Computed values

gaseous Si(CH2Ph)F3, name: (benzyl)trifluorosilane
functional: binary-encounter-Bethe (BEB) theory on G0W0 levels//ωB97X-D3(BJ)
remark: not checked against measurements
total electron-impact ionization cross section at 70 eV: 21.3 Å²
total electron-impact ionization cross section at 100 eV: 21.2 Å²
total electron-impact ionization cross section at 200 eV: 17.6 Å²
total electron-impact ionization cross section at 500 eV: 10.7 Å²
total electron-impact ionization cross section at 1000 eV: 6.57 Å²

gaseous ZnEt(nPr), name: ethyl(propyl)zinc
functional: binary-encounter-Bethe (BEB) theory on G0W0 levels//ωB97X-D3(BJ)
remark: not checked against measurements
total electron-impact ionization cross section at 70 eV: 18.3 Å²
total electron-impact ionization cross section at 100 eV: 17.9 Å²
total electron-impact ionization cross section at 200 eV: 14.6 Å²
total electron-impact ionization cross section at 500 eV: 8.92 Å²
total electron-impact ionization cross section at 1000 eV: 5.54 Å²

gaseous Ir(CO)2, name: dicarbonyliridium
functional: binary-encounter-Bethe (BEB) theory on G0W0 levels//ωB97X-D3(BJ)
remark: not checked against measurements
total electron-impact ionization cross section at 70 eV: 13.2 Å²
total electron-impact ionization cross section at 100 eV: 13.0 Å²
total electron-impact ionization cross section at 200 eV: 10.7 Å²
total electron-impact ionization cross section at 500 eV: 6.49 Å²
total electron-impact ionization cross section at 1000 eV: 3.99 Å²

gaseous SnMe2I2, name: diiododimethyltin
functional: binary-encounter-Bethe (BEB) theory on G0W0 levels//ωB97X-D3(BJ)
remark: not checked against measurements
total electron-impact ionization cross section at 70 eV: 21.4 Å²
total electron-impact ionization cross section at 100 eV: 19.7 Å²
total electron-impact ionization cross section at 200 eV: 14.4 Å²
total electron-impact ionization cross section at 500 eV: 7.97 Å²
total electron-impact ionization cross section at 1000 eV: 4.71 Å²

gaseous Sb(SH)3, name: tris(sulfanyl)antimony
functional: binary-encounter-Bethe (BEB) theory on G0W0 levels//ωB97X-D3(BJ)
remark: not checked against measurements
total electron-impact ionization cross section at 70 eV: 17.7 Å²
total electron-impact ionization cross section at 100 eV: 16.3 Å²
total electron-impact ionization cross section at 200 eV: 11.9 Å²
total electron-impact ionization cross section at 500 eV: 6.54 Å²
total electron-impact ionization cross section at 1000 eV: 3.85 Å²

gaseous ZnH(SiH3), name: hydrido(silyl)zinc
functional: binary-encounter-Bethe (BEB) theory on G0W0 levels//ωB97X-D3(BJ)
remark: not checked against measurements
total electron-impact ionization cross section at 70 eV: 8.24 Å²
total electron-impact ionization cross section at 100 eV: 7.87 Å²
total electron-impact ionization cross section at 200 eV: 6.34 Å²
total electron-impact ionization cross section at 500 eV: 3.96 Å²
total electron-impact ionization cross section at 1000 eV: 2.52 Å²

gaseous Hdmap, name: 1-dimethylamino-2-propanol
functional: binary-encounter-Bethe (BEB) theory on G0W0 levels//ωB97X-D3(BJ)
remark: not checked against measurements
total electron-impact ionization cross section at 70 eV: 18.6 Å²
total electron-impact ionization cross section at 100 eV: 18.3 Å²
total electron-impact ionization cross section at 200 eV: 14.7 Å²
total electron-impact ionization cross section at 500 eV: 8.72 Å²
total electron-impact ionization cross section at 1000 eV: 5.30 Å²

gaseous PtMe3(NH2), name: amidotrimethylplatinum
functional: binary-encounter-Bethe (BEB) theory on G0W0 levels//ωB97X-D3(BJ)
remark: not checked against measurements
total electron-impact ionization cross section at 70 eV: 20.8 Å²
total electron-impact ionization cross section at 100 eV: 20.1 Å²
total electron-impact ionization cross section at 200 eV: 15.9 Å²
total electron-impact ionization cross section at 500 eV: 9.34 Å²
total electron-impact ionization cross section at 1000 eV: 5.66 Å²

gaseous MnCl(CO)3, name: tricarbonylchloromanganese
functional: binary-encounter-Bethe (BEB) theory on G0W0 levels//ωB97X-D3(BJ)
remark: not checked against measurements
total electron-impact ionization cross section at 70 eV: 15.2 Å²
total electron-impact ionization cross section at 100 eV: 15.6 Å²
total electron-impact ionization cross section at 200 eV: 13.4 Å²
total electron-impact ionization cross section at 500 eV: 8.43 Å²
total electron-impact ionization cross section at 1000 eV: 5.27 Å²

gaseous PH(NEt2)2, name: bis(diethylamino)phosphine
functional: binary-encounter-Bethe (BEB) theory on G0W0 levels//ωB97X-D3(BJ)
remark: not checked against measurements
total electron-impact ionization cross section at 70 eV: 33.0 Å²
total electron-impact ionization cross section at 100 eV: 31.9 Å²
total electron-impact ionization cross section at 200 eV: 25.0 Å²
total electron-impact ionization cross section at 500 eV: 14.5 Å²
total electron-impact ionization cross section at 1000 eV: 8.73 Å²

gaseous Ti(SiH3)4, name: tetrakis(silyl)titanium
functional: binary-encounter-Bethe (BEB) theory on G0W0 levels//ωB97X-D3(BJ)
remark: not checked against measurements
total electron-impact ionization cross section at 70 eV: 23.6 Å²
total electron-impact ionization cross section at 100 eV: 21.9 Å²
total electron-impact ionization cross section at 200 eV: 16.2 Å²
total electron-impact ionization cross section at 500 eV: 9.01 Å²
total electron-impact ionization cross section at 1000 eV: 5.34 Å²

gaseous SiCl3(iPr-amd), name: trichloro(N,N'-diisopropylacetamidinato)silane
functional: binary-encounter-Bethe (BEB) theory on G0W0 levels//ωB97X-D3(BJ)
remark: not checked against measurements
total electron-impact ionization cross section at 70 eV: 39.7 Å²
total electron-impact ionization cross section at 100 eV: 38.4 Å²
total electron-impact ionization cross section at 200 eV: 30.0 Å²
total electron-impact ionization cross section at 500 eV: 17.4 Å²
total electron-impact ionization cross section at 1000 eV: 10.5 Å²

gaseous LaI2(OH), name: hydroxodiiodolanthanum
functional: binary-encounter-Bethe (BEB) theory on G0W0 levels//ωB97X-D3(BJ)
remark: not checked against measurements
total electron-impact ionization cross section at 70 eV: 19.0 Å²
total electron-impact ionization cross section at 100 eV: 17.6 Å²
total electron-impact ionization cross section at 200 eV: 13.0 Å²
total electron-impact ionization cross section at 500 eV: 7.28 Å²
total electron-impact ionization cross section at 1000 eV: 4.33 Å²

gaseous CrI2, name: chromium diiodide
functional: binary-encounter-Bethe (BEB) theory on G0W0 levels//ωB97X-D3(BJ)
remark: not checked against measurements
total electron-impact ionization cross section at 70 eV: 14.5 Å²
total electron-impact ionization cross section at 100 eV: 13.5 Å²
total electron-impact ionization cross section at 200 eV: 10.2 Å²
total electron-impact ionization cross section at 500 eV: 5.87 Å²
total electron-impact ionization cross section at 1000 eV: 3.53 Å²

gaseous PH2(OSiMe3), name: (trimethylsiloxy)phosphine
functional: binary-encounter-Bethe (BEB) theory on G0W0 levels//ωB97X-D3(BJ)
remark: not checked against measurements
total electron-impact ionization cross section at 70 eV: 18.6 Å²
total electron-impact ionization cross section at 100 eV: 17.9 Å²
total electron-impact ionization cross section at 200 eV: 14.0 Å²
total electron-impact ionization cross section at 500 eV: 8.07 Å²
total electron-impact ionization cross section at 1000 eV: 4.86 Å²

gaseous CuH2, name: copper dihydride
functional: binary-encounter-Bethe (BEB) theory on G0W0 levels//ωB97X-D3(BJ)
remark: not checked against measurements
total electron-impact ionization cross section at 70 eV: 4.14 Å²
total electron-impact ionization cross section at 100 eV: 4.35 Å²
total electron-impact ionization cross section at 200 eV: 4.11 Å²
total electron-impact ionization cross section at 500 eV: 2.94 Å²
total electron-impact ionization cross section at 1000 eV: 1.97 Å²

gaseous TiCl(NH2)3, name: triamidochlorotitanium
functional: binary-encounter-Bethe (BEB) theory on G0W0 levels//ωB97X-D3(BJ)
remark: not checked against measurements
total electron-impact ionization cross section at 70 eV: 16.2 Å²
total electron-impact ionization cross section at 100 eV: 15.8 Å²
total electron-impact ionization cross section at 200 eV: 12.6 Å²
total electron-impact ionization cross section at 500 eV: 7.45 Å²
total electron-impact ionization cross section at 1000 eV: 4.53 Å²

gaseous SnH2(SiH3), name: dihydrido(silyl)tin
functional: binary-encounter-Bethe (BEB) theory on G0W0 levels//ωB97X-D3(BJ)
remark: not checked against measurements
total electron-impact ionization cross section at 70 eV: 10.1 Å²
total electron-impact ionization cross section at 100 eV: 9.14 Å²
total electron-impact ionization cross section at 200 eV: 6.52 Å²
total electron-impact ionization cross section at 500 eV: 3.52 Å²
total electron-impact ionization cross section at 1000 eV: 2.06 Å²

gaseous NbI5, name: niobium pentaiodide
functional: binary-encounter-Bethe (BEB) theory on G0W0 levels//ωB97X-D3(BJ)
remark: not checked against measurements
total electron-impact ionization cross section at 70 eV: 33.0 Å²
total electron-impact ionization cross section at 100 eV: 29.9 Å²
total electron-impact ionization cross section at 200 eV: 21.6 Å²
total electron-impact ionization cross section at 500 eV: 11.8 Å²
total electron-impact ionization cross section at 1000 eV: 6.95 Å²

gaseous Ti(SiH3)(NMe2)3, name: tris(dimethylamido)(silyl)titanium
functional: binary-encounter-Bethe (BEB) theory on Hartree-Fock orbitals with an ωB97M-V threshold
remark: not checked against measurements
total electron-impact ionization cross section at 70 eV: 30.8 Å²
total electron-impact ionization cross section at 100 eV: 29.9 Å²
total electron-impact ionization cross section at 200 eV: 23.7 Å²
total electron-impact ionization cross section at 500 eV: 13.9 Å²
total electron-impact ionization cross section at 1000 eV: 8.42 Å²

gaseous PtCl2(CO), name: carbonyldichloroplatinum
functional: binary-encounter-Bethe (BEB) theory on G0W0 levels//ωB97X-D3(BJ)
remark: not checked against measurements
total electron-impact ionization cross section at 70 eV: 15.6 Å²
total electron-impact ionization cross section at 100 eV: 15.3 Å²
total electron-impact ionization cross section at 200 eV: 12.3 Å²
total electron-impact ionization cross section at 500 eV: 7.30 Å²
total electron-impact ionization cross section at 1000 eV: 4.45 Å²

gaseous Se(iPr)2, name: diisopropylselenium
functional: binary-encounter-Bethe (BEB) theory on G0W0 levels//ωB97X-D3(BJ)
remark: not checked against measurements
total electron-impact ionization cross section at 70 eV: 22.8 Å²
total electron-impact ionization cross section at 100 eV: 21.7 Å²
total electron-impact ionization cross section at 200 eV: 16.7 Å²
total electron-impact ionization cross section at 500 eV: 9.59 Å²
total electron-impact ionization cross section at 1000 eV: 5.75 Å²

gaseous AlMeCl, name: chloro(methyl)aluminium
functional: binary-encounter-Bethe (BEB) theory on G0W0 levels//ωB97X-D3(BJ)
remark: not checked against measurements
total electron-impact ionization cross section at 70 eV: 10.1 Å²
total electron-impact ionization cross section at 100 eV: 9.49 Å²
total electron-impact ionization cross section at 200 eV: 7.12 Å²
total electron-impact ionization cross section at 500 eV: 3.99 Å²
total electron-impact ionization cross section at 1000 eV: 2.37 Å²

gaseous Co(EtCp)F, name: (ethylcyclopentadienyl)fluorocobalt
functional: binary-encounter-Bethe (BEB) theory on G0W0 levels//ωB97X-D3(BJ)
remark: not checked against measurements
total electron-impact ionization cross section at 70 eV: 20.9 Å²
total electron-impact ionization cross section at 100 eV: 21.0 Å²
total electron-impact ionization cross section at 200 eV: 17.7 Å²
total electron-impact ionization cross section at 500 eV: 11.0 Å²
total electron-impact ionization cross section at 1000 eV: 6.83 Å²

gaseous BeI, name: beryllium monoiodide
functional: binary-encounter-Bethe (BEB) theory on G0W0 levels//ωB97X-D3(BJ)
remark: not checked against measurements
total electron-impact ionization cross section at 70 eV: 7.63 Å²
total electron-impact ionization cross section at 100 eV: 6.86 Å²
total electron-impact ionization cross section at 200 eV: 4.87 Å²
total electron-impact ionization cross section at 500 eV: 2.63 Å²
total electron-impact ionization cross section at 1000 eV: 1.55 Å²

gaseous Ga(MeCp)Me2, name: dimethyl(methylcyclopentadienyl)gallium
functional: binary-encounter-Bethe (BEB) theory on G0W0 levels//ωB97X-D3(BJ)
remark: not checked against measurements
total electron-impact ionization cross section at 70 eV: 25.3 Å²
total electron-impact ionization cross section at 100 eV: 24.4 Å²
total electron-impact ionization cross section at 200 eV: 19.3 Å²
total electron-impact ionization cross section at 500 eV: 11.5 Å²
total electron-impact ionization cross section at 1000 eV: 7.03 Å²

gaseous FeCp(SiH3)(CO), name: carbonyl(cyclopentadienyl)(silyl)iron
functional: binary-encounter-Bethe (BEB) theory on G0W0 levels//ωB97X-D3(BJ)
remark: not checked against measurements
total electron-impact ionization cross section at 70 eV: 22.7 Å²
total electron-impact ionization cross section at 100 eV: 22.5 Å²
total electron-impact ionization cross section at 200 eV: 18.5 Å²
total electron-impact ionization cross section at 500 eV: 11.3 Å²
total electron-impact ionization cross section at 1000 eV: 6.95 Å²

gaseous SiI(NMe2)3, name: tris(dimethylamino)iodosilane
functional: binary-encounter-Bethe (BEB) theory on G0W0 levels//ωB97X-D3(BJ)
remark: not checked against measurements
total electron-impact ionization cross section at 70 eV: 34.6 Å²
total electron-impact ionization cross section at 100 eV: 33.1 Å²
total electron-impact ionization cross section at 200 eV: 25.7 Å²
total electron-impact ionization cross section at 500 eV: 14.8 Å²
total electron-impact ionization cross section at 1000 eV: 8.90 Å²

gaseous SnMe3(SiMe3), name: trimethyl(trimethylsilyl)tin
functional: binary-encounter-Bethe (BEB) theory on G0W0 levels//ωB97X-D3(BJ)
remark: not checked against measurements
total electron-impact ionization cross section at 70 eV: 27.9 Å²
total electron-impact ionization cross section at 100 eV: 26.4 Å²
total electron-impact ionization cross section at 200 eV: 20.1 Å²
total electron-impact ionization cross section at 500 eV: 11.4 Å²
total electron-impact ionization cross section at 1000 eV: 6.83 Å²

gaseous ZnEt(SH), name: ethyl(sulfanyl)zinc
functional: binary-encounter-Bethe (BEB) theory on G0W0 levels//ωB97X-D3(BJ)
remark: not checked against measurements
total electron-impact ionization cross section at 70 eV: 13.4 Å²
total electron-impact ionization cross section at 100 eV: 13.0 Å²
total electron-impact ionization cross section at 200 eV: 10.5 Å²
total electron-impact ionization cross section at 500 eV: 6.41 Å²
total electron-impact ionization cross section at 1000 eV: 4.01 Å²

gaseous Ta(SiMe3)Cl4, name: tetrachloro(trimethylsilyl)tantalum
functional: binary-encounter-Bethe (BEB) theory on G0W0 levels//ωB97X-D3(BJ)
remark: not checked against measurements
total electron-impact ionization cross section at 70 eV: 31.7 Å²
total electron-impact ionization cross section at 100 eV: 30.2 Å²
total electron-impact ionization cross section at 200 eV: 23.2 Å²
total electron-impact ionization cross section at 500 eV: 13.3 Å²
total electron-impact ionization cross section at 1000 eV: 7.95 Å²

gaseous NiCl2(tmeda), name: dichloro(tetramethylethylenediamine)nickel
functional: binary-encounter-Bethe (BEB) theory on Hartree-Fock orbitals with an ωB97M-V threshold
remark: not checked against measurements
total electron-impact ionization cross section at 70 eV: 27.7 Å²
total electron-impact ionization cross section at 100 eV: 27.4 Å²
total electron-impact ionization cross section at 200 eV: 22.4 Å²
total electron-impact ionization cross section at 500 eV: 13.5 Å²
total electron-impact ionization cross section at 1000 eV: 8.30 Å²